Calculated properties

NbV$_2$O$_6$ [P1, triclinic] was studied in r2SCAN+U, where its ΔE$_f$ equals -2.64 eV per atom.
KGd$_2$CuSe$_4$ [Cmcm, orthorhombic] was studied in r2SCAN+rVV10, where its ΔE$_f$ equals -1.75 eV per atom.
Within r2SCAN+U, Fe$_3$O$_2$(O$_2$)$_3$ [R-3m, rhombohedral] is found to have a ΔE$_f$ of -0.90 eV per atom.
Sc$_3$IrO [Cmcm, orthorhombic] was studied in r2SCAN+rVV10, where its ΔE$_f$ equals -1.79 eV per atom.
Rb$_3$Cu$_8$Se$_6$ [C2/m, monoclinic] was studied in r2SCAN+rVV10, where its ΔE$_f$ equals -0.56 eV per atom.
Within r²SCAN, TaNbAl6 [P4/mmm] is found to have a ΔE$_f$ of -0.43 eV per atom.
Zr6O [P-31m] was studied in GGA-PBEsol, where its ΔE$_f$ equals -0.84 eV per atom.
Within r²SCAN, FeGeSi30 [P1] is found to have a ΔE$_f$ of 0.08 eV per atom.